DFT results

## MoOCl4 adsorbed on Si(100)-(2×1), with one H on each dimer atom, coverage 0.85 per nm², reacted: split into MoCl4 (on H) and O (on Si), 1 Mo-O bond opened
r²SCAN+rVV10 results
remark: not checked against measurements; other products may be lower
reactive adsorption energy from the gas (negative if exothermic): -2.23 eV

## SiMe3(NEt2) adsorbed on amorphous SiO2 with 4.1 OH per nm², coverage 0.69 per nm², reacted: SiC7H20N (with H from the surface, unbound)
RPBE-D3//r²SCAN+rVV10 results
remark: the same calculation in r2SCAN+rVV10 missed its lab check; one small patch, and a learned potential made the glass; the surface is metastable, as it has a lower form; other products may be lower
reactive adsorption energy from the gas (negative if exothermic): -1.16 eV

## HfI₄ on fluorinated monoclinic HfO₂(-111) with 18.3 F/nm², coverage 0.76 per nm², reacted: split into HfI3 (on F) and I (on Hf), 1 Hf-I bond opened
HSE06-D3//r²SCAN+rVV10 results
remark: not checked against measurements; the surface is metastable, as it has a lower form; other products may be lower
reactive adsorption energy from the gas (negative if exothermic): -1.94 eV

## CF adsorbed at the bare (0001) face of α-Al₂O₃, coverage 0.73 per nm², reacted: split into C (on Al and O) and F (on Al), 1 C-F bond opened
rev-vdW-DF2//r²SCAN+rVV10 results
remark: not checked against measurements; other products may be lower
reactive adsorption energy from the gas (negative if exothermic): -2.74 eV

## O₃ adsorbed on a bare NiSi(010) slab, Pnma convention with the shortest lattice constant along b, coverage 0.89 per nm², reacted: split into O (on Si) and 2 × O (on Ni and Si), 2 O-O bonds opened
vdW-DF2 results
remark: not checked against measurements; the thin slab distorts; the surface is metastable, as it has a lower form; other products may be lower
reactive adsorption energy from the gas (negative if exothermic): -11.75 eV